At the RPBE level, a supported Sb_4 cluster on bare NiAl(110) (unreacted with the surface) (remark: the same calculation in r2SCAN+rVV10 missed its lab check) shows a ΔE(upright or heaped − flat-lying) of 2.39 eV.
At the HSE06-D3(BJ)//r²SCAN+rVV10 level, the ligand transfer F* + AlCl(CH3)2 → Cl* + AlF(CH3)2, which hands Cl to a top Hf atom (originally bonded to 5 F and 3 O) on fluorine-terminated m-HfO2(-111) with a F surface density of 18.3 nm⁻² (1.31 nm² cell) (remark: not checked against measurements; the ligand ends on another atom; the starting site has a lower form; the surface is metastable, as it has a lower form) shows a ΔE from the most strongly bound state found to the isolated products of 1.82 eV.
According to r²SCAN ΔSCF on r²SCAN+rVV10 geometries, a C atom (in a molecule with no bond to the surface; bonded to 3 C and Pt) of intact adsorbed Pt(MeCp)Me3 on amorphous Al2O3 with 7.2 OH groups/nm² (coverage 0.90 per nm²) (remark: not checked against measurements; one small patch, and a learned potential made the glass; the surface is metastable, as it has a lower form) has a core-level C 1s binding-energy shift (relative to C bonded to 3 C and Pt in gaseous Pt(MeCp)Me3) of -0.74 eV, an initial-state part of the C 1s shift (relative to C bonded to 3 C and Pt in gaseous Pt(MeCp)Me3) of -0.04 eV and a final-state (screening) part of the C 1s shift (relative to C bonded to 3 C and Pt in gaseous Pt(MeCp)Me3) of -0.70 eV.
At the DD-r²SCAN level, the F-Mg pair (F_i–Mg_Si) in 4H-SiC (on the quasi-cubic site of Si, net spin 2 μB at charge +1 and 1 μB at charge 0) (remark: the spin is unsure; such values missed their lab check) shows an E_rel (q = +1, from the q = 0 geometry) of 0.37 eV, a S_HR in charge state +1, from the geometry of charge state 0 of 11, a ħΩ (charge +1, +1/0 configuration coordinate) of 28 meV, an E_rel (q = 0, from the q = +1 geometry) of 0.47 eV, a S_HR in charge state 0, from the geometry of charge state +1 of 13 and a ħΩ (charge 0, +1/0 configuration coordinate) of 31 meV.
At the r²SCAN+rVV10//rev-vdW-DF2 level, the decomposition of SiH4* to SiH3* + H* over silicon-terminated Mo3Si(110) with preadsorbed fluorine (17.7 atoms/nm²) (1.35 nm² cell) (remark: not checked against measurements; the surface itself rearranges; it may split as it lands; the layer rearranges into a higher form than its reference, and a lower one may exist) shows a surface reaction energy ΔE, each adsorbate in its own cell of 1.76 eV.
According to DFT-r2SCAN, NiSi2(111) (Si-terminated)/3C-SiC(111) (Si-terminated) CSL interface with P in place of Ni (substituting on the most open Ni site, one solute atom per 1.13 nm², matched at 9:13 surface cells, rotated by 13.9°, SiC strained by 2.9% and 2.9%) (remark: not checked against measurements; an idealized interface, with no sites tried inside the SiC) has a solute binding energy relative to a substitutional site in bulk NiSi2, negative if bound of -0.70 eV.
According to PBEsol on HSE06 geometries, Os on Ti's site in rutile TiO2 (P42/mnm) (charge +3, spin 1/2, about D2h symmetry, nucleus: O with 1 Os at 1.84 Å and 2 Ti at 2.14 to 2.15 Å, 1.84 Å from the atom with the most spin, mean of 2 alike) has a ¹⁷O A_iso of 0.69 MHz, an anisotropic ¹⁷O hyperfine coupling constant b (A∥ = a + 2b) of 1.35 MHz, a ¹⁷O nuclear quadrupole coupling e²Qq/h of -1.56 MHz and a Voronoi atomic spin population ρ of -0.012 electrons.
According to DFT-PBEsol, the band of the Hf-O stretch of O bonded to Hf and Si (mixed with the Hf-O stretch of OH bonded to Hf; one mode per cell) at the reacting site after the step Hf-O-H* + SiH(NMe2)3 → Hf-O-SiH(NMe2)2* + HNMe2 (earlier: HfCl4 binds at O-H and loses Cl as HCl, then H2O replaces the grafted group's Cl with OH, releasing HCl (three times)) on α-cristobalite SiO2(101) with 4.9 single silanols per nm² (1.6 nm² cell) (remark: not checked against measurements; the product may have lower forms; less sure, as it couples to atoms that were held) has an integrated IR absorption intensity per cell, polarised along the surface normal of 0.2 km/mol.
At the DD-r²SCAN level, Al at the Zr position (AlZr) in ordered Hf0.5Zr0.5O2 (Pc, monoclinic) (net spin 1 μB at charge 0 and 0 μB at charge -1) (remark: the same atoms are lower as another defect; such values missed their lab check) shows a vertical emission energy for recombination of a conduction band electron with the defect in charge state 0 of 3.32 eV and a vertical photoionization energy for electron emission from charge state -1 of 6.24 eV.
According to DFT-PBEsol, nickel substituting for ruthenium at the Σ9 (221)[1-10] symmetric tilt grain boundary in CsCl-type RuAl (one solute atom per 0.80 nm²) (remark: not checked against measurements) has an E_seg at the most stable segregation site, relative to a substitutional site in bulk RuAl (negative if bound) of -0.04 eV.
At the DFT-HSE06 level, an added Cl atom (bonded to 1 O at 1.65 Å and 1 In at 2.85 Å with an angle of 92°; 2.9 Å into the amorphous InGaZnO4 from the interface) at an O vacancy with added 2 Cl (charge +2; 1.2 Å into the amorphous InGaZnO4 from the interface) in a stack of amorphous Al2O3 on amorphous InGaZnO4 (remark: one small model of the interface; includes a wider rearrangement of the stack) shows a Cl IAO charge (ground state) of 0.33 e.
According to r²SCAN molecular dynamics, one impact of a neutral 25 eV Xe atom on Br-terminated Si(100)-(2×1) (one Br per dimer atom) (incident along the normal, aimed at a point 0.1 Å from the highest Si atom, on a line that passes 0.77 Å from Br 2.1 Å above the top and 0.10 Å from Si at the top, slab at 0 K, depths below the host's highest atom, negative above it) (remark: one trajectory, not a mean) has a nearest-neighbor distance of the projectile at t = 1.3 fs of 4.25 angstrom, a nearest-neighbor distance of the projectile at t = 11.6 fs of 3.64 angstrom, a nearest-neighbor distance of the projectile at t = 22.3 fs of 3.01 angstrom, a nearest-neighbor distance of the projectile at t = 33.3 fs of 2.42 angstrom, a nearest-neighbor distance of the projectile at t = 45.8 fs of 2.04 angstrom and a nearest-neighbor distance of the projectile at t = 48.8 fs of 2.03 angstrom.
At the r²SCAN+rVV10 on r²SCAN geometries level, the recoil ejection of H from the surface of AlN(0001) with 0.75 ML OH and 0.25 ML H2O on top Al sites (kick along the outward normal to the H atom, which has 1 H-O bond to the surface and is outermost, 1.00 nm² cell at 0 K) (remark: not checked against measurements) shows an energy to remove a neutral H atom to infinity without relaxation of 5.37 eV.
At the ωB97M-V with measured sublimation enthalpies level, the reaction Ru(CH2CHCHCH2)(PhEt)(g) + 32/3 O3(g) → Ru(s) + 12 CO2(g) + 8 H2O(g) (PhEt: ethylbenzene) (remark: this method missed its lab check) shows a ΔH_298K for the reaction of -90.14 eV.
At the rev-vdW-DF2 level, an ordered monolayer of the amine C6H7N (R-NH2 → RNH2*, R = phenyl) on bare Ni(111) (4.81 molecules per nm², 2 per cell) shows an average number of molecule–surface bonds of 1 per molecule and an average adsorbate–substrate bond length d(N–Ni) of 2.09 angstrom.
According to HSE06 ΔSCF on r²SCAN+rVV10 geometries, a Ga atom (bonded to 3 C, and to O of the surface) of intact adsorbed GaMe3 on β-Si3N4(0001) with 6.0 OH and 6.0 NH per nm² (coverage 0.67 per nm²) (remark: its lab check passed, but had no case like this; the surface is metastable, as it has a lower form; its calibration, in a metal, may not carry over) has a Ga 2p3/2 core ionization energy (relative to the vacuum level of the surface with no adsorbate, calibrated using one experimental peak) of 1121.99 eV.
At the rev-vdW-DF2 level, an ordered monolayer of the phosphonic acid C18H39O3P (R-PO(OH)2 → RPO3H* + ½ H2, R = octadecyl) on W(110) (clean surface) (4.04 molecules per nm², 2 per cell) (remark: this kind of calculation missed its lab check) shows a film thickness from the topmost atom of the uncoated substrate to the topmost atom of the monolayer, ignoring hydrogen of 19.6 angstrom.
At the DFT-HSE06 level, interstitial Mo in Zn2SnO4 (P4122) (remark: a lower state may be missing; the guest may have taken a host atom's site; less sure for a partly filled d or f shell; the host's gap may be too narrow; this method missed its lab check) shows a (+4/+3) defect level above the top of the valence band of 1.80 eV and a (+4/+3) defect level below the bottom of the conduction band of 1.51 eV.
At the r²SCAN on r²SCAN+rVV10 geometries level, a surface Zn atom (bonded to H and 3 O; 1.1 Å below the adsorbate-free surface's top heavy atom) beside reacted SiH3(NiPr2) (split into C6H16NSi (on O) and H (on Zn)) on hydroxylated wurtzite ZnO(0001), with 5.6 bridging OH per nm² (coverage 0.92 per nm²) (remark: the slab has an unscreened polarization field; other products may be lower) shows a Q_Bader of Zn (ground state) of 1.07 e and a Bader charge of Zn with the core hole (hole charge included) of 1.66 e.
According to DFT-HSE06, Hf on Si's site near the interface of SiO2 on the polar faces of 4H-SiC (2.5 Å into the amorphous SiO2 from interface 2, the C face, (000-1), of 4H-SiC against SiO2, at a site bonded to 1 C + 3 O) (remark: one site in one model; includes a wider rearrangement of the stack; its rebonding leaves an atom further out short of a bond; this method missed its lab check) has a defect level (+1/-1) above E_V of 4H-SiC of 1.50 eV, an ε(+1/-1) relative to the conduction band minimum of 4H-SiC, measured downward of 1.63 eV, a Fermi level above the amorphous SiO2 VBM at which charge states +1 and -1 have equal formation energy of 3.76 eV, a CTL (+1/-1) depth below the a-SiO2 CBM of 3.71 eV, a defect level (-1/-2) above E_V of 4H-SiC of 2.54 eV and an ε(-1/-2) relative to the conduction band minimum of 4H-SiC, measured downward of 0.60 eV.
At the RPBE level, Be (P63/mmc, hexagonal) (in shear on (0001) along [1-100], other stresses relaxed) shows a true (Cauchy) shear stress when sheared by 1.4% of 2.25 GPa, a true (Cauchy) shear stress when sheared by 3.5% of 5.56 GPa, a true (Cauchy) shear stress when sheared by 7% of 10.7 GPa, a true (Cauchy) shear stress when sheared by 10.5% of 14.7 GPa, a true (Cauchy) shear stress when sheared by 12.2% of 15.9 GPa and a true (Cauchy) shear stress when sheared by 14% of 16.4 GPa.
At the RPBE ΔSCF on r²SCAN+rVV10 geometries level, a C atom (in C3H9Si; bonded to 3 H and Si; one of 3 alike) of reacted SiMe3(NHSiMe3) (split into C3H9Si (on Si) and C3H10NSi (on Si)) on bare (010) surface of NiSi (space group Pnma, b < a and b < c) (coverage 0.44 per nm²) (remark: not checked against measurements; the thin slab distorts; the surface is metastable, as it has a lower form; other products may be lower) shows a core-level C 1s binding-energy shift (relative to C bonded to 3 H and Si in gaseous SiMe3(NHSiMe3), after adding the adsorbate-free surface's work function) of -1.02 eV.
At the HSE06//r²SCAN+rVV10 level, the reaction H(surface) + HBr(g) → Br(surface) + H2(g) on Ge(100)-(2×1), with one H on each dimer atom, after replacing 0.8 H per nm² by Br (1.28 nm² cell) (remark: r2SCAN+rVV10 missed its lab check on metals) shows a mean differential reaction energy over the range from zero to this coverage of -0.70 eV.
At the HSE06 on r²SCAN geometries level, an O atom (bonded to 1 In, 1 Ga and 1 Zn; to 1 In, 1 Ga and 2 Zn without the defect; 3.69 Å from the defect) at an O vacancy holding two H (charge +2; as one H on metal and a hydroxyl; the missing O was bonded to 3 In and 1 Ga; nearest metals In at 2.1 Å, In at 2.2 Å, Ga at 2.4 Å, In at 2.4 Å and Ga at 3.7 Å) in amorphous phase of In-Ga-Zn-O with 3:2:1 cation stoichiometry (remark: such values missed their lab check; a learned potential made the glass) shows a nuclear quadrupole coupling constant C_Q of ¹⁷O of 4.68 MHz.
According to HISS, Ti on Ga's site next to a vacancy of O in beta-Ga2O3 (C2/m) (on the Ga site with 6 O neighbours at a mean 2.00 Å and the O site with 3 Ga neighbours at a mean 1.87 Å, net spin 0 μB at charge +1 and 1 μB at charge 0) (remark: the pair isn't bound at some charges; the host also self-traps holes; such barriers missed their lab check, and real ones can be far lower) has a height of the crossing point above the initial-state minimum in the configuration coordinate diagram, hole capture at q = 0 of 1.66 eV and a Marcus barrier for hole capture in charge state 0 of 1.08 eV.
At the PBE0-D3(BJ) on r²SCAN+rVV10 geometries level, the reaction La-O + H2O → La-OH + H-O of one molecule with one La-O bond in glassy La2O3 (at one 2.45 Å bond picked for a low transition state, with the attacked La bonded to 6 O, and the leaving O to 4 La at angles of 91°, 102° and 152° to the bond) (remark: barely checked against measurements; a learned potential made the glass; other bonds change too; probably about 0.2 eV too low, to judge by coupled cluster on molecules; the search is unsure in glasses with a metal; next to no barrier is left with zero-point energy; the attacked bond doesn't fully break) shows a reaction barrier measured from the molecule's most stable state beside the bond of 0.05 eV.
According to DFT-r2SCAN, Na diffusing by the vacancy mechanism in Re (P63/mmc, hexagonal) (on Re's site, paired with a vacancy of Re) (remark: this method missed its lab check on differences between solutes) has an activation energy of diffusion with equilibrium vacancies of 4.39 eV and an E_a for diffusion at constant c_v of 1.13 eV.
At the r²SCAN ΔSCF level, a metal with a share of the trapped electrons at an O vacancy (charge 0) in amorphous In-Ga-Zn oxide (In:Ga:Zn = 10:1:1) (remark: not checked against measurements; a learned potential made the glass; some sites may ionize in a larger cell; some sites include a lasting rearrangement of the glass) shows a mean In 3d core-level binding-energy shift over 42 In sites (relative to the In mean in the defect-free film) of -0.26 eV, a lowest In 3d binding energy shift among 42 In sites with respect to the In average in the defect-free film of -0.82 eV, a maximum ΔE_B(In 3d) over 42 In-occupied sites, referenced to the mean for In in the defect-free film of 0.29 eV, an In 3d ΔBE spread (1σ over the 42 selected sites that are In) of 0.24 eV, an In 3d core-level shift (CLS) averaged over the 7 sites with 3 O as bonded neighbours and referenced to the mean In binding energy in the defect-free film of -0.13 eV and an In 3d core-level shift (CLS) averaged over the 24 sites with 4 O as bonded neighbours and referenced to the mean In binding energy in the defect-free film of -0.30 eV.
According to DD-PBE0 on HSE06 geometries, Tc on Ge's site in rutile GeO2 (P42/mnm) (charge +1, spin 1, about C2h symmetry, nucleus: Ge with 6 O at 1.87 to 1.95 Å, 3.48 Å from the atom with the most spin, mean of 2 alike) (remark: the ground state is unsure; the isotropic part lacks core polarization) has an isotropic ⁷³Ge hyperfine constant of -2.45 MHz and a b(⁷³Ge) (hyperfine tensor with A∥ = a + 2b) of -0.20 MHz.
According to RPBE//rev-vdW-DF2, the reaction CH3OH* + Cl* → CH3O* + HCl* on Mo(110) precovered with 8.9 Cl per nm² (1.12 nm² cell) (remark: the saddle has no imaginary mode on a rigid slab) has an activation energy relative to the separately adsorbed reactants of 1.22 eV.
At the r²SCAN+rVV10 level, Sn3 adsorbed on single-layer 1T-PtSe2 (unreacted with the surface) (remark: this method missed its lab check) shows a ΔE(upright or heaped − flat-lying) of 0.40 eV.
According to DFT-r2SCAN, a Ga atom (bonded to 5 O; to 4 O without the defect; 3.38 Å from the defect) at an O vacancy with one H 2.2 Å away (charge -1; as H on metal; the missing O was bonded to 1 Ga and 3 Zn; the metals nearest to the vacant site are Zn at 1.5 Å, Zn at 1.9 Å, Zn at 2.1 Å, Ga at 2.3 Å and Ga at 3.4 Å) in amorphous gallium zinc oxide with an atomic Ga:Zn ratio of 1:1 (remark: such values missed their lab check; a learned potential made the glass; the structure isn't a minimum in HSE06; metals trap two of the electrons) has a C_Q (e²qQ/h) of ⁷¹Ga of -16.1 MHz and a η (EFG) of 0.74.